[DFT-r2SCAN] VPdAu in I4mm: density of states within about 0.2 eV of the Fermi energy = 0.988 states/eV per atom, average band velocity magnitude at E_F = 3.328 10⁵ m/s, G_Hill = 64.52 GPa, E_Hill = 173.4 GPa, elastic tensor component C11 = 300.0 GPa, elastic tensor component C12 = 113.7 GPa
[r2SCAN+SOC] Ti2Rh3Cu in P-3m1, (10-10) surface plane, d_slab = 11.1 Å: density of states within about 0.2 eV of the Fermi energy = 0.589 states/eV per atom
[DFT-HSE06] Fe4Zn3, slab cut parallel to the (001) plane, thickness ≈ 10 Å, indexed as {100} in the underlying cubic cell, In substituted for the outermost Zn: density of states within about 0.2 eV of the Fermi energy = 0.381 states/eV per atom, near-E_F spin polarization = -19.70 %, max. atomic spin moment m_s = 3.009 Bohr magnetons
[DFT-HSE06] Y3Pd2 in P4/mbm, (100) surface plane, d_slab = 3.8 Å: density of states within about 0.2 eV of the Fermi energy = 0.871 states/eV per atom
[DFT-PBEsol] Ce2In, slab cut parallel to the (11-20) plane, roughly 8 Å in thickness, outermost Ce sites occupied by Y: density of states within about 0.2 eV of the Fermi energy = 2.580 states/eV per atom, near-E_F spin polarization = 31.14 %, max. atomic spin moment m_s = 0.718 Bohr magnetons
[WC] YFeCrSi2 in I-4m2, (100) surface, 7.7 Å film: density of states within about 0.2 eV of the Fermi energy = 0.658 states/eV per atom, near-E_F spin polarization = -10.50 %, max. atomic spin moment m_s = 2.896 Bohr magnetons
[DFT (LDA)] Hf4InC2Sb, slab cut parallel to the (11-20) plane, roughly 8 angstroms thick, using the ordered phase's crystallographic axes, outermost antimony atoms replaced by bismuth: density of states within about 0.2 eV of the Fermi energy = 0.538 states/eV per atom
[DFT-PBEsol] Ti5RuFe4 in P4/mmm, (110) surface plane, d_slab = 8.3 Å: density of states within about 0.2 eV of the Fermi energy = 0.855 states/eV per atom
[MGGAC] Fe2AlSi in P4/mmm, (110) surface plane, d_slab = 3.9 Å: density of states within about 0.2 eV of the Fermi energy = 0.546 states/eV per atom, max. atomic spin moment m_s = 2.656 Bohr magnetons
[optB88-vdW] YRhAl4Ge2 in R-3m, (11-20) surface plane, d_slab = 8.2 Å: density of states within about 0.2 eV of the Fermi energy = 0.379 states/eV per atom
[r2SCAN+D4] BaCu2Al in Pmmn: density of states within about 0.2 eV of the Fermi energy = 0.529 states/eV per atom
[DFT-PBEsol] TiTaSi in P4/nmm: density of states within about 0.2 eV of the Fermi energy = 0.579 states/eV per atom, G_Hill = 88.29 GPa, E_Hill = 228.9 GPa, elastic tensor component C11 = 253.4 GPa, elastic tensor component C12 = 188.3 GPa, elastic tensor component C13 = 107.0 GPa